{"compound": "junction between ZnCdSe (31.25% Zn) and Zn0.25Cd0.4375Mg0.3125S0.375Se0.625 on a (001) InP substrate", "method": "HSE06 + SOC", "CBM of the second layer relative to the first layer [eV]": 0.353, "VBM of the first layer relative to the second layer [eV]": 0.445, "calculated band gap of the first layer [eV]": 1.56, "calculated band gap of the second layer [eV]": 2.35}
{"compound": "Al0.8125Ga0.1875N/Al0.5Ga0.5N on AlN(0001)", "method": "HSE06 + SOC", "CBM of the second layer relative to the first layer [eV]": -0.449, "calculated band gap of the first layer [eV]": 5.18, "calculated band gap of the second layer [eV]": 4.37}
{"compound": "junction between β-(Al0.625Ga0.375)2O3 and β-(Al0.75Ga0.25)2O3 on a (010) β-(Al0.625Ga0.375)2O3 substrate", "method": "a dielectric-dependent hybrid + SOC", "CBM of the second layer relative to the first layer [eV]": 0.188, "calculated band gap of the first layer [eV]": 6.74, "calculated band gap of the second layer [eV]": 7.00}
{"compound": "junction between InGaAs (68.75% In) and In0.375Al0.25Ga0.375As on a (001) In0.5Al0.5As substrate", "method": "HSE06 + SOC", "CBM of the second layer relative to the first layer [eV]": 0.383, "VBM of the first layer relative to the second layer [eV]": 0.153, "calculated band gap of the first layer [eV]": 0.479, "calculated band gap of the second layer [eV]": 1.02}
{"compound": "CdS0.375Te0.625/Cd0.9375Mg0.0625Te on Cd0.9375Mg0.0625Te(001)", "method": "HSE06 + SOC", "CBM of the second layer relative to the first layer [eV]": 0.348, "VBM of the first layer relative to the second layer [eV]": -0.0822, "calculated band gap of the first layer [eV]": 1.10, "calculated band gap of the second layer [eV]": 1.36}
{"compound": "junction between LaScO3 and BaSnO3 on a (001) BaSnO3 substrate", "method": "a dielectric-dependent hybrid + SOC", "remark": "this method failed a lab check: barrier for electrons", "CBM of the second layer relative to the first layer [eV]": -3.51}
{"compound": "junction between MgZnO (25% Mg) and ZnO on a (0001) Mg0.3125Zn0.6875O substrate", "method": "HSE06 + SOC", "CBM of the second layer relative to the first layer [eV]": -0.362, "calculated band gap of the first layer [eV]": 3.04, "calculated band gap of the second layer [eV]": 2.47}
{"compound": "In0.5Ga0.5P/In0.25Al0.625Ga0.125P on GaAs(001)", "method": "HSE06 + SOC", "CBM of the second layer relative to the first layer [eV]": -0.182, "VBM of the first layer relative to the second layer [eV]": 0.262, "calculated band gap of the first layer [eV]": 1.94, "calculated band gap of the second layer [eV]": 2.02}
{"compound": "junction between In0.0625Ga0.9375As0.75P0.25 and In0.25Al0.25Ga0.5P on a (001) AlP0.75Sb0.25 substrate", "method": "HSE06 + SOC", "CBM of the second layer relative to the first layer [eV]": 0.101, "VBM of the first layer relative to the second layer [eV]": 0.461, "calculated band gap of the first layer [eV]": 1.46, "calculated band gap of the second layer [eV]": 2.02}
{"compound": "junction between GaAsSb (68.75% Sb) and AlAsSb (37.5% Sb) on a (001) InP substrate", "method": "HSE06 + SOC", "CBM of the second layer relative to the first layer [eV]": 0.169, "VBM of the first layer relative to the second layer [eV]": 0.702, "calculated band gap of the first layer [eV]": 0.652, "calculated band gap of the second layer [eV]": 1.52}
{"compound": "junction between SiGe (56.25% Ge) and SiGe (9.375% Ge) on a (110) Ge substrate", "method": "HSE06 + SOC", "CBM of the second layer relative to the first layer [eV]": -0.303, "VBM of the first layer relative to the second layer [eV]": 0.220, "calculated band gap of the first layer [eV]": 0.894, "calculated band gap of the second layer [eV]": 0.811}
{"compound": "junction between Sr0.5Pb0.5ZrO3 and Ba0.5Sr0.5ZrO3 on a (001) PbZrO3 substrate", "method": "a dielectric-dependent hybrid + SOC", "remark": "this method failed a lab check: barrier for electrons", "CBM of the second layer relative to the first layer [eV]": -0.00930}
{"compound": "junction between Ge and Zn0.4375Cd0.1875Mg0.375S on a (110) Ge substrate", "method": "HSE06 + SOC", "remark": "this method failed a lab check: barrier for electrons", "CBM of the second layer relative to the first layer [eV]": -0.0245}
{"compound": "junction between ZnCdSe (37.5% Zn) and Hg0.3125Cd0.5625Mg0.125S on a (001) Zn0.625Cd0.375Se substrate", "method": "HSE06 + SOC", "CBM of the second layer relative to the first layer [eV]": -0.360, "VBM of the first layer relative to the second layer [eV]": 0.442, "calculated band gap of the first layer [eV]": 1.60, "calculated band gap of the second layer [eV]": 1.68}
{"compound": "junction between GaAs and AlAs on a (001) GaAs0.75P0.25 substrate", "method": "HSE06 + SOC", "CBM of the second layer relative to the first layer [eV]": -0.0706, "VBM of the first layer relative to the second layer [eV]": 0.597, "calculated band gap of the first layer [eV]": 1.36, "calculated band gap of the second layer [eV]": 1.89, "experiment": "the interface of GaAs with AlAs: conduction band offset 0.29 eV (AlAs's edge is the higher, 300 K), valence band offset 0.5 eV (GaAs's edge is the higher)"}
{"compound": "junction between In0.0625Al0.5Ga0.4375As and AlAs on a (110) In0.375Ga0.625As substrate", "method": "HSE06 + SOC", "CBM of the second layer relative to the first layer [eV]": 0.126, "VBM of the first layer relative to the second layer [eV]": 0.267, "calculated band gap of the first layer [eV]": 1.48, "calculated band gap of the second layer [eV]": 1.87}